{"compound": "amorphous InGaO_x (In/Ga = 1/1)", "system": "Ga atom (neighbours O at 1.87, 1.87, 1.95, 1.98 and 2.20 Å; nearest metal Ga at 2.89 Å; 2.14 Å from the defect) at an O vacancy (charge +2; the missing O was bonded to 2 In and 2 Ga; nearest metals Ga at 2.0 Å, Ga at 2.1 Å, In at 2.4 Å, In at 2.5 Å and Ga at 3.2 Å)", "method": "r²SCAN", "remark": "not checked against measurements; a learned potential made the glass; without the cell's charged background, about 0.2 eV higher per unit of positive charge; with the core hole its sign may differ", "initial-state Ga 1s core-level binding energy shift relative to the Ga average in the defect-free film [eV]": 0.09, "Ga 1s binding energy shift in the initial-state approximation, relative to the same atom without the defect [eV]": 0.55}
{"compound": "precursor complex in the gas-phase ligand metathesis of CoCl₂ with SiH₂Cl₂ giving CoHCl and SiHCl₃", "system": "spin quartet", "method": "ωB97X-D3(BJ)", "length of the Co–Cl bond that is cleaved in the reaction [Å]": 2.16, "MBO of the Co–Cl bond that breaks in the reaction": 0.92, "length of the Si–H bond that is cleaved in the reaction [Å]": 1.47, "MBO of the Si–H bond that breaks in the reaction": 0.95, "Co–H distance (bond formed in the reaction) [Å]": 3.75, "Mayer bond order of the Co–H bond formed in the reaction": 0.00}
{"compound": "the aqueous cleavage of the Si-N bond of Si(OH)3-NH2 (a cluster model of silicon nitride) by HF2⁻", "system": "no further explicit waters, etchant at 1 mol/L, associative path", "method": "DLPNO-CCSD(T)/CBS//B3LYP-D4 plus ωB97M-V/SMD solvation", "remark": "this method missed its lab check; with so few waters the separated reactants lie too high, so the etchant seems too reactive", "ΔG(separated reactants → reactant complex) at 25 °C [kJ/mol]": -3.2, "ΔG‡(TS1) vs. separated reactants (Si–F formation, 25 °C) [kJ/mol]": 35.1, "Gibbs free energy of the first intermediate (adduct) relative to the separated reactants at 25 °C [kJ/mol]": 8.6, "relative free energy of the second transition structure (H transfer) at 25 °C, with the sum of the isolated reactants set to zero [kJ/mol]": 41.0, "second-intermediate free energy referenced to the free reactants (adduct, 25 °C) [kJ/mol]": -17.4, "ΔG‡ for Si-N bond cleavage via TS3 measured from the separated reactants at 25 °C [kJ/mol]": -7.2}
{"compound": "the gas-phase ion-pair formation e⁻ + MoO(NMe2)2 → MoO(NMe2)⁻ + NMe2⁺ (rearranged) + e⁻", "method": "B2GP-PLYP-D3(BJ)//ωB97X-D3(BJ)", "remark": "not checked against measurements; spin-contaminated", "0 K thermochemical threshold energy [eV]": 8.51}
{"compound": "gallium vacancy in the vicinity of the interface between a pseudomorphic Al₀.₂₅Ga₀.₇₅N layer and GaN(0001)", "system": "4.2 Å into the GaN from interface 2 (N-face (000-1) GaN against Al₀.₂₅Ga₀.₇₅N), site bonded to 4 N", "method": "r²SCAN", "remark": "one site in one model; a metastable level in HSE06; a broken-symmetry spin state; the same calculation in HSE06 missed its lab check", "thermodynamic charge transition level ε(+1/0) referenced to the GaN valence band maximum [eV]": 0.06}
{"compound": "amorphous HfO₂ bearing 6.7 OH groups per square nanometer", "system": "C atom (in C4H10O3P; bonded to 2 H and 2 C; one of 2 alike) of reacted BuPO3H2 (split into C4H10O3P (on Hf) and H (on O)), coverage 0.42 × 10¹⁴ cm⁻²", "method": "HSE06 ΔSCF on r2SCAN+rVV10 geometries", "remark": "not checked against measurements; one small patch, and a learned potential made the glass; other products may be lower", "core-level C 1s binding-energy shift (relative to C bonded to 2 H and 2 C in gaseous BuPO3H2, a mean over 2 such atoms) [eV]": -0.93}
{"compound": "interstitially incorporated La in amorphous Ta₄N", "system": "largest interstitial voids as initial sites, relaxed, arithmetic mean over sites", "method": "r²SCAN", "remark": "a learned potential made the glass", "QB(La) at the TS of the lowest-Ea hop [e]": 0.67, "QTAIM atomic volume of La at the saddle point of the hop with the smallest migration barrier [Å³]": 21.5, "magnetic moment of La at the easiest hop's saddle [μB]": 0, "distance from La to its nearest atom at the easiest hop's saddle [Å]": 2.55}
{"compound": "vitreous Al₂O₃", "system": "one triplet O2 molecule, transition-state structure in one cell's limiting constriction, whose centre lies 1.63 Å from the nearest atom of the undistorted network, shortest contact 2.02 Å from guest O to host Al", "method": "r2SCAN+rVV10", "remark": "a learned potential made the glass; bonds of the glass change; the search can miss sites where the gas takes an electron or reacts; for the intact gas, which may also react with the glass; what the saddle joins is unconfirmed; the gas is partly an ion, which semilocal DFT favours; some of the gas's spin passes to the glass; the barrier is only a lower bound for its path; a lower path may be missing; the top is approximate, as no saddle converged", "net charge of the molecule from Bader analysis [e]": -0.57, "molecular spin moment ratio μ_mol/μ_free": 0.74, "guest molecule bond length [Å]": 1.268, "maximum displacement d_max of any glass atom [Å]": 0.82, "E_strain (glass) [eV]": 2.37}
{"compound": "cubic Y2O3", "space_group": "Ia-3", "system": "Bi on Y's site, charge -1, spin 1/2, on the Y site with 6 O at a mean 2.28 Å, about C3 symmetry, nucleus: O with 3 Y at 2.19 to 2.28 Å, 2.61 Å from the atom with the most spin, mean of 3 alike", "method": "HSE", "remark": "this charge is never the stable one", "spin-up minus spin-down p occupation in the atom's PAW sphere [electrons]": 0.026}
{"compound": "RhSi", "space_group": "Pnma", "system": "vacancy-mediated migration of La, Si-substitutional, in a pair with V_Si, axes chosen so that c > a > b, rich limits at Δμi = 0 or zero vacancy formation energy, whichever is reached first, without other compounds", "method": "optB86b-vdW on r2SCAN geometries", "remark": "the same calculation in r2SCAN missed its lab check; may not be converged with the cell's size; diffusion in real samples may be far faster", "activation energy for diffusion including vacancy formation in the rhodium-rich limit [eV]": 1.67, "activation energy for diffusion including vacancy formation in the silicon-rich limit [eV]": 3.24}
{"compound": "Se-site-doped 2H-WSe₂ (P63/mmc) with an atomic ratio Si/(Se + Si) of 2.08% (6.7×10²⁰ cm⁻³)", "system": "layered bulk, neutral dopants in a periodic supercell, undoped r2SCAN+rVV10 lattice parameters, without SOC", "method": "r2SCAN on r2SCAN+rVV10 geometries", "remark": "not checked against measurements; one dopant per cell can't show mixed charge states", "free carriers per dopant in the host bands": 0.00}
{"compound": "gas-phase oxidative addition Ir(EtCp)(CO) + NH3 → IrH(EtCp)(NH2)(CO)", "method": "transition-state theory with Eckart tunneling on PBE0-D3(BJ)//ωB97X-D3(BJ)", "remark": "the same calculation in ωB97M-V missed its lab check on rates; needs a change of spin, so may be far slower; overstated, as the saddle lies below the reactants; may be far slower at low pressure; strong spin-orbit coupling is left out", "log10 of the singlet-channel high-pressure limiting rate coefficient in cm³ molecule⁻¹ s⁻¹ at 100 °C": -9.3, "log10 of the singlet-channel high-pressure limiting rate coefficient in cm³ molecule⁻¹ s⁻¹ at 200 °C": -9.8, "log10 of the singlet-channel high-pressure limiting rate coefficient in cm³ molecule⁻¹ s⁻¹ at 300 °C": -10.4, "log10 of the singlet-channel high-pressure limiting rate coefficient in cm³ molecule⁻¹ s⁻¹ at 400 °C": -10.9}
{"compound": "bimolecular gas-phase exchange HfH(CH₃O)₃ + BH₃ → HfH₂(CH₃O)₂ + BH₂OCH₃", "method": "collision-limit rate theory on ωB97M-V//ωB97X-D3(BJ)", "remark": "not checked against measurements; no saddle was found, and the real rate may be far lower; the pair may be trapped as a complex", "log10 P_rxn per collision (upper limit, 100 °C, high-P limit)": -2.4, "log10 P_rxn per collision (upper limit, 200 °C, high-P limit)": -1.5, "log10 P_rxn per collision (upper limit, 300 °C, high-P limit)": -1.0, "log10 P_rxn per collision (upper limit, 400 °C, high-P limit)": -0.6}
{"compound": "Ge adatom on Zr(0001)", "method": "transition-state theory on PBEsol", "remark": "the same calculation in r2SCAN+rVV10 missed its lab check on barriers; only a scale, as the barrier is under 3 kT", "single-path hopping rate in the most favourable direction at 250 °C [s⁻¹]": 1.9e+11, "single-path hopping rate in the most favourable direction at 400 °C [s⁻¹]": 3.6e+11}
{"compound": "otherwise H-terminated Si(110)", "system": "band of the bend of GeH bonded to Ge and two Si (2 modes per cell) at the reacting site before the step CH3* + H* → CH4(g) (at two bonded surface atoms (Ge-CH3 and Ge-H)), cell area 1.3 nm²", "method": "r2SCAN+rVV10", "remark": "not checked against measurements", "integrated IR absorption intensity per cell, polarised along the surface normal [km/mol]": 1.3}
{"compound": "clean m-ZrO₂(001)", "system": "etch step CH3Cl(g) → CH3 (on 1 O) + Cl (on 2 Zr) (CH3Cl breaking its C-Cl bond), 1.07 nm² surface cell", "method": "transition-state theory on ωB97M-V//r2SCAN+rVV10", "remark": "not checked against measurements; the surface is metastable, as it has a lower form", "log10(rate/s⁻¹) per free site, from the gas at 1 Torr and 250 °C": -8.9, "log10(rate/s⁻¹) per free site, from the gas at 1 Torr and 600 °C": -4.3, "log10 of the first-order rate constant in s⁻¹ for reaction of the adsorbed reactant at 25 °C": -20.1, "log10 of the first-order rate constant in s⁻¹ for reaction of the adsorbed reactant at 250 °C": -6.0, "log10 of the first-order rate constant in s⁻¹ for reaction of the adsorbed reactant at 600 °C": 1.5}
{"compound": "the gas-phase abstraction Cu(acac)2 + O → Cu(CH3C(O)CHC(CH2)O)(acac) + OH", "system": "acac: acetylacetonate", "method": "ωB97M-V//ωB97X-D3(BJ)", "remark": "this method missed its lab check on activation energies", "ΔH‡(298 K) from separated reactants on the quartet surface [kJ/mol]": 18.7}
{"compound": "gaseous Se(NEt2)(OH)", "system": "name: (diethylamido)(hydroxo)selenium", "method": "r2SCAN-D4//ωB97X-D3(BJ)", "remark": "not checked against measurements; the ion is at best metastable", "ionization energy (adiabatic) [eV]": 7.33}
{"compound": "gaseous SnMe2F", "system": "name: fluorodimethyltin", "method": "binary-encounter-Bethe (BEB) theory on G0W0 levels//ωB97X-D3(BJ)", "remark": "not checked against measurements", "total electron-impact ionization cross section Q_ion(70 eV) [Å²]": 11.5, "total electron-impact ionization cross section Q_ion(100 eV) [Å²]": 11.1, "total electron-impact ionization cross section Q_ion(200 eV) [Å²]": 8.84, "total electron-impact ionization cross section Q_ion(500 eV) [Å²]": 5.20, "total electron-impact ionization cross section Q_ion(1000 eV) [Å²]": 3.16}
{"compound": "H interstitial in amorphous In-Si-O (In:Si = 14:1)", "system": "EF at CBM, ½H₂ as reference state, 152-atom structure no. 4", "method": "HSE06 (relaxed in HSE06)", "remark": "a learned potential made the glass; not checked against measurements", "minimum formation energy among the sites for charge +1 [eV]": -1.32, "most-stable-site formation energy (charge -1, only hydridic H counted at -1) [eV]": 1.50}
{"compound": "Au", "space_group": "Fm-3m", "system": "free-standing 1.19 nm thick (111) film, thickness: 5 atomic layers, top-side adsorbate: ordered F at 6.8 atoms/nm², temperature: 300 K, transport direction: [1-21]", "method": "PBEsol + non-self-consistent spin-orbit coupling on rescaled r2SCAN geometries", "remark": "not checked against measurements", "ballistic conductance per unit width at E − EF = -0.2 eV [G₀/nm]": 11.4, "ballistic conductance per unit width at E − EF = -0.1 eV [G₀/nm]": 11.0, "ballistic conductance per unit width at E − EF = +0.1 eV [G₀/nm]": 11.4, "ballistic conductance per unit width at E − EF = +0.2 eV [G₀/nm]": 11.4}
{"compound": "rhombohedral YOF", "space_group": "R-3m", "system": "vanadium (V, which isn't a vacancy) on Y's site", "method": "DD-RSH-CAM", "V–O nearest-neighbour bond length for charge -1 [Å]": 2.10, "off-center displacement of V (charge state -1) [Å]": 0.24, "V–O nearest-neighbour bond length for charge -2 [Å]": 2.09, "off-center displacement of V (charge state -2) [Å]": 0.88, "V–O nearest-neighbour bond length for charge -3 [Å]": 2.08, "off-center displacement of V (charge state -3) [Å]": 0.91}
{"compound": "low quartz (SiO₂)", "system": "defect pair of a Zr-on-Si substitution and a S-on-O substitution, charge -1, spin 1/2, about C1 symmetry, nucleus: O with 1 Si at 1.58 Å and 1 Zr at 1.99 Å, 1.99 Å from the atom with the most spin", "method": "DD-PBE0 on HSE06 geometries", "isotropic hyperfine interaction with the oxygen-17 nucleus [MHz]": 2.39, "anisotropic ¹⁷O hyperfine coupling constant b (A∥ = a + 2b) [MHz]": -3.51, "quadrupolar coupling constant χ of oxygen-17 [MHz]": -2.54, "atomic spin population (Voronoi partitioning) [electrons]": 0.047}
{"compound": "NH₃-assisted hydrolysis of the Si–Ge bond in the SiGe cluster model Si(GeH₃)₃-GeH₃ in aqueous solution", "system": "extra explicit waters: 3, etchant: 1 M, mechanism: associative", "method": "ωB97M-V/SMD//B3LYP-D4", "remark": "this method missed its lab check", "relative Gibbs energy of the post-reaction complex (25 °C, separated reactants as zero) [kJ/mol]": -11.4}